Calculated properties

crystal & system & theory & remark & result \\
\hline
amorphous In-Zn oxide (In:Zn = 1:3) & Zn atom (neighbours O at 1.88, 1.99, 2.03 and 2.08 Å; nearest metal Zn at 2.94 Å; 3.68 Å from the defect) at an O vacancy (charge +2; the missing O was bonded to 4 In; nearest metals In at 2.2 Å, In at 2.5 Å, In at 2.6 Å, In at 2.6 Å and Zn at 2.9 Å) & HSE06 ΔSCF on r2SCAN geometries & not checked against measurements; a learned potential made the glass; without the cell's charged background, about 0.2 eV higher per unit of positive charge & Zn 2p BE shift vs. mean Zn BE of the defect-free film 0.10 eV \\
InGaZnO4 in a low-density amorphous state at 4.75 g/cm³ & Zn atom (neighbours O at 1.89, 1.91, 2.04 and 2.12 Å; nearest metal Ga at 3.05 Å; 2.32 Å from the defect) at interstitial H (charge +1; as a hydroxyl; nearest metals Zn at 2.3 Å, Zn at 2.4 Å, In at 2.6 Å, Zn at 2.7 Å and Ga at 2.9 Å) & r2SCAN ΔSCF & not checked against measurements; a learned potential made the glass; without the cell's charged background, about 0.2 eV higher per unit of positive charge & Zn 2p BE shift vs. mean Zn BE of the defect-free film 0.12 eV \\
a-In–Ga–Zn–O with cation ratio In:Ga:Zn = 3:1:2 & Zn atom (neighbours O at 1.91, 1.92, 1.96 and 2.02 Å; nearest metal In at 3.08 Å), quenched sample no. 5, free of defects & r2SCAN ΔSCF & not checked against measurements; a learned potential made the glass & Zn 2p BE shift vs. mean Zn BE of the defect-free film -0.27 eV \\
amorphous Al2O3 on amorphous InGaZn4O7 & Zn atom (bonded to 4 O at 1.94 to 2.05 Å; 2.8 Å into the amorphous InGaZn4O7 from the interface) in a stack & PBEsol ΔSCF on HSE06 geometries & atoms' shifts narrowly missed their lab check; one small model of the interface & Zn 2p BE shift (reference: mean peak position inside the amorphous InGaZn4O7 film) 0.46 eV; initial-state Zn 2p CLS (vs. a-InGaZn4O7 interior average) 0.41 eV; final-state (relaxation) component of the Zn 2p chemical shift referenced to the mean peak position inside the amorphous InGaZn4O7 0.05 eV \\
a-In–Ga–Zn–O with cation ratio In:Ga:Zn = 2:1:3 & Zn atom (neighbours O at 1.93, 1.99, 2.14 and 2.36 Å; H at 1.77 Å; nearest metal Zn at 2.88 Å; 1.77 Å from the defect) at an O vacancy holding one H (charge +1; as H on metal; the missing O was bonded to 2 In and 1 Zn; nearest metals Zn at 1.8 Å, In at 2.0 Å, In at 2.3 Å, In at 3.3 Å and Zn at 3.5 Å) & r2SCAN ΔSCF & not checked against measurements; a learned potential made the glass; without the cell's charged background, about 0.2 eV higher per unit of positive charge & Zn 2p BE shift vs. mean Zn BE of the defect-free film 0.31 eV \\
wurtzite ZnO & substitutional Ti on the Zn site (Ti_Zn), charge +2, atom: Zn with 4 O at 1.94 to 2.10 Å, 3.3 Å from the defect & PBEsol ΔSCF on r2SCAN geometries & such values missed their lab check, which had only other elements & ΔEB(Zn 2p) relative to the perfect crystal 0.99 eV \\
a-In–Ga–Zn–O with cation ratio In:Ga:Zn = 2:2:1 & Zn atom (neighbours O at 1.89 and 1.97 Å; H at 1.59 Å; nearest metal Ga at 3.01 Å; 1.59 Å from the defect) at interstitial H (charge -1; as H on metal; nearest metals Zn at 1.6 Å, In at 2.3 Å, In at 2.6 Å, Ga at 3.4 Å and In at 3.6 Å) & HSE06 ΔSCF on r2SCAN geometries & not checked against measurements; a learned potential made the glass; usually not the lowest form at this charge; without the cell's charged background, about 0.2 eV higher per unit of positive charge & Zn 2p BE shift vs. mean Zn BE of the defect-free film 0.73 eV \\
amorphous InZnO_x (In/Zn = 1/1) & Zn atom (neighbours O at 1.90, 2.00, 2.03 and 2.07 Å; nearest metal In at 2.90 Å), quenched sample no. 4, free of defects & HSE06 ΔSCF on r2SCAN geometries & not checked against measurements; a learned potential made the glass & Zn 2p BE shift vs. mean Zn BE of the defect-free film 0.19 eV \\
amorphous GaZnO_x (Ga/Zn = 1/5) & metal with a share of the trapped electrons at an O vacancy (charge 0) & HSE06 ΔSCF on r2SCAN geometries & not checked against measurements; a learned potential made the glass & maximum ΔEB(Zn 2p) over 10 Zn-occupied sites, referenced to the mean for Zn in the defect-free film 0.67 eV; 1σ spread of the Zn 2p core-level binding-energy shift over 10 sites where that atom is Zn 0.41 eV; mean Zn 2p core-level binding-energy shift over the 3 sites bonded to 2 O (relative to the Zn mean in the defect-free film) 0.63 eV; mean Zn 2p core-level binding-energy shift over the 7 sites bonded to 3 O (relative to the Zn mean in the defect-free film) 0.08 eV \\
amorphous InZnO_x (In/Zn = 1/5) & Zn atom (with a share of the trapped electrons; neighbours O at 1.95, 1.99 and 2.02 Å; nearest metal Zn at 2.44 Å; 3.89 Å from the defect) at an O vacancy holding one H (charge -1; as H on metal; the missing O was bonded to 4 Zn; nearest metals Zn at 1.8 Å, Zn at 1.9 Å, Zn at 2.1 Å, Zn at 2.7 Å and Zn at 3.1 Å) & HSE06 ΔSCF on r2SCAN geometries & not checked against measurements; a learned potential made the glass; it may ionize in a larger cell; metals trap two of the electrons, and in HSE06 such forms are almost never as stable as charge +1; without the cell's charged background, about 0.2 eV higher per unit of positive charge & Zn 2p BE shift vs. mean Zn BE of the defect-free film -0.15 eV \\
amorphous GaZnO_x (Ga/Zn = 1/1) & Zn atom (with a share of the trapped electrons; neighbours O at 1.99, 2.00 and 2.06 Å; nearest metal Ga at 2.43 Å; 1.84 Å from the defect) at an O vacancy (charge 0; the missing O was bonded to 2 Ga and 1 Zn; nearest metals Ga at 1.4 Å, Zn at 1.8 Å, Ga at 2.1 Å, Ga at 3.3 Å and Zn at 3.3 Å) & LAK ΔSCF on r2SCAN geometries & not checked against measurements; a learned potential made the glass & Zn 2p BE shift vs. mean Zn BE of the defect-free film -0.05 eV \\
a-In–Ga–Zn–O with cation ratio In:Ga:Zn = 3:1:1 & Zn atom (neighbours O at 1.94, 2.01 and 2.05 Å; H at 1.64 Å; nearest metal In at 3.10 Å; 1.64 Å from the defect) at an O vacancy holding one H (charge -1; as H on metal; the missing O was bonded to 2 In and 2 Zn; nearest metals Ga at 1.6 Å, In at 1.6 Å, Zn at 2.1 Å, Ga at 3.2 Å and Zn at 3.4 Å) & HSE06 ΔSCF on r2SCAN geometries & not checked against measurements; a learned potential made the glass; it may ionize in a larger cell; metals trap two of the electrons, and in HSE06 such forms are almost never as stable as charge +1; without the cell's charged background, about 0.2 eV higher per unit of positive charge & Zn 2p BE shift vs. mean Zn BE of the defect-free film -0.21 eV \\
a-In–Ga–Zn–O with cation ratio In:Ga:Zn = 1:1:2 & Zn atom (neighbours O at 1.87, 1.91 and 1.99 Å; H at 1.74 Å; nearest metal Ga at 2.98 Å; 1.74 Å from the defect) at an O vacancy holding two H (charge +2; as one H on metal and a hydroxyl; the missing O was bonded to 2 In and 2 Zn; nearest metals Zn at 1.8 Å, In at 2.1 Å, In at 2.4 Å, Zn at 3.0 Å and Ga at 3.4 Å) & HSE06 ΔSCF on r2SCAN geometries & not checked against measurements; a learned potential made the glass; without the cell's charged background, about 0.2 eV higher per unit of positive charge & Zn 2p BE shift vs. mean Zn BE of the defect-free film 0.02 eV \\
a-In–Ga–Zn–O with cation ratio In:Ga:Zn = 4:2:3 & Zn atom (neighbours O at 1.80, 1.87 and 1.97 Å; nearest metal In at 2.99 Å), quenched sample no. 1, free of defects & HSE06 ΔSCF on r2SCAN geometries & not checked against measurements; a learned potential made the glass & Zn 2p BE shift vs. mean Zn BE of the defect-free film 0.83 eV \\
a-In–Ga–Zn–O with cation ratio In:Ga:Zn = 5:1:6 & Zn atom (neighbours O at 1.94, 1.95, 1.97 and 2.23 Å; nearest metal Zn at 3.03 Å; 2.9 Å from the defect) at interstitial H (charge +1; as a hydroxyl; nearest metals Zn at 2.6 Å, Zn at 2.6 Å, In at 2.6 Å, Zn at 2.8 Å and Zn at 2.8 Å) & r2SCAN ΔSCF & not checked against measurements; a learned potential made the glass; includes a lasting rearrangement of the glass; without the cell's charged background, about 0.2 eV higher per unit of positive charge & Zn 2p BE shift vs. mean Zn BE of the defect-free film 0.12 eV \\
a-In–Ga–Zn–O with cation ratio In:Ga:Zn = 2:1:2 & random atom, pristine & r2SCAN ΔSCF & not checked against measurements; a learned potential made the glass & ΔBE(Zn 2p) relative to the Zn mean in the defect-free film (min of 8 sites) -0.23 eV; Zn 2p chemical shift with respect to the average Zn 2p binding energy in the defect-free film, highest of 8 sites 0.40 eV; 1σ scatter in ΔEB(Zn 2p) over 8 sites 0.21 eV; mean Zn 2p core-level binding-energy shift over the 5 sites bonded to 4 O (relative to the Zn mean in the defect-free film) 0.02 eV; mean Zn 2p core-level binding-energy shift over the 3 sites bonded to 5 O (relative to the Zn mean in the defect-free film) 0.03 eV \\
amorphous In-Ga-Zn oxide (In:Ga:Zn = 1:3:6) & Zn atom (with a share of the trapped electrons; neighbours O at 1.91 and 1.97 Å; nearest metal In at 2.61 Å; 3.76 Å from the defect) at interstitial H (charge -1; as a hydroxyl; nearest metals Zn at 2.4 Å, Zn at 2.4 Å, Zn at 2.6 Å, Ga at 2.7 Å and Ga at 2.8 Å) & LAK ΔSCF on r2SCAN geometries & not checked against measurements; a learned potential made the glass; metals trap two of the electrons, and in HSE06 such forms are almost never as stable as charge +1; includes a lasting rearrangement of the glass; without the cell's charged background, about 0.2 eV higher per unit of positive charge & Zn 2p BE shift vs. mean Zn BE of the defect-free film 0.29 eV \\
a-SiO2/a-InGaZnO4 stack & Zn atom (bonded to 4 O at 1.92 to 2.00 Å; 2.4 Å from the defect's centre; 0.4 Å into the amorphous InGaZnO4 from the interface) at an O vacancy with added 2 H (charge +2; 1.0 Å into the amorphous SiO2 from the interface) in a stack & PBEsol ΔSCF on HSE06 geometries & atoms' shifts narrowly missed their lab check; one small model of the interface; includes a wider rearrangement of the stack & core-level shift (CLS) of Zn 2p from its mean binding energy inside the pristine (defect-free) amorphous InGaZnO4 0.56 eV; Zn 2p binding energy shift due to initial-state effects, relative to the line averaged over the interior of the amorphous InGaZnO4 before the defect is introduced 0.39 eV; final-state contribution to the Zn 2p core-level shift relative to the mean line inside defect-free amorphous InGaZnO4 0.17 eV \\
amorphous InZnO_x (In/Zn = 2/1) & Zn atom (with a share of the trapped electrons; neighbours O at 1.98, 2.00 and 2.09 Å; nearest metal In at 2.58 Å; 1.82 Å from the defect) at an O vacancy (charge 0; the missing O was bonded to 3 In and 1 Zn; nearest metals In at 1.7 Å, Zn at 1.8 Å, In at 2.2 Å, In at 3.0 Å and In at 3.3 Å) & LAK ΔSCF on r2SCAN geometries & not checked against measurements; a learned potential made the glass; it may ionize in a larger cell & Zn 2p BE shift vs. mean Zn BE of the defect-free film -0.10 eV \\
amorphous In-Ga-Zn oxide (In:Ga:Zn = 1:2:1) & Zn atom (neighbours O at 1.93, 1.94, 1.95 and 2.03 Å; nearest metal Ga at 3.10 Å), defect-free, quenched sample 3 & LAK ΔSCF on r2SCAN geometries & not checked against measurements; a learned potential made the glass & Zn 2p BE shift vs. mean Zn BE of the defect-free film -0.42 eV \\
a-Al2O3/a-In3GaZn2O8 stack & Zn atom (bonded to 4 O at 1.93 to 2.01 Å; 7.3 Å into the amorphous In3GaZn2O8 from the interface) in a stack & PBEsol ΔSCF on HSE06 geometries & atoms' shifts narrowly missed their lab check; one small model of the interface & Zn 2p BE shift (reference: mean peak position inside the amorphous In3GaZn2O8 film) -0.10 eV; initial-state Zn 2p CLS (vs. a-In3GaZn2O8 interior average) 0.01 eV; final-state (relaxation) component of the Zn 2p chemical shift referenced to the mean peak position inside the amorphous In3GaZn2O8 -0.11 eV \\
a-In–Ga–Zn–O with cation ratio In:Ga:Zn = 10:1:1 & Zn atom (neighbours O at 1.89, 1.96, 1.97 and 1.98 Å; nearest metal In at 2.91 Å), quenched sample no. 3, free of defects & r2SCAN ΔSCF & not checked against measurements; a learned potential made the glass & Zn 2p BE shift vs. mean Zn BE of the defect-free film 0.01 eV \\
β-Ga2O3 & Zn–H complex (Zn_Ga–H_i), charge 0, on the Ga site with 4 O at 1.84 to 1.87 Å, atom: Zn with 4 O at 1.87 to 2.05 Å, part of the defect & HSE06 ΔSCF on r2SCAN geometries & such values missed their lab check, which had only other elements & Zn 2p BE shift referenced to the zinc-on-gallium defect with charge -1 0.82 eV \\
a-HfO2/a-InGaZnO4 stack & Zn atom (bonded to 4 O at 1.93 to 2.16 Å; 2.2 Å from the defect's centre; 6.8 Å into the amorphous InGaZnO4 from the interface) at an O vacancy (charge 0; 6.5 Å into the amorphous InGaZnO4 from the interface) in a stack & HSE06 ΔSCF & atoms' shifts narrowly missed their lab check; one small model of the interface & Zn 2p core-level shift (CLS) referenced to the same atom in the defect-free cell 0.44 eV \\
amorphous In-Ga-Zn oxide (In:Ga:Zn = 5:1:3) & Zn atom (with a share of the trapped electrons; neighbours O at 1.97, 2.02 and 2.04 Å; nearest metal Zn at 2.51 Å; 1.67 Å from the defect) at an O vacancy (charge 0; the missing O was bonded to 2 In and 2 Zn; nearest metals Zn at 1.7 Å, Zn at 1.8 Å, In at 2.4 Å, In at 2.7 Å and Zn at 2.7 Å) & LAK ΔSCF on r2SCAN geometries & not checked against measurements; a learned potential made the glass & Zn 2p BE shift vs. mean Zn BE of the defect-free film 0.03 eV \\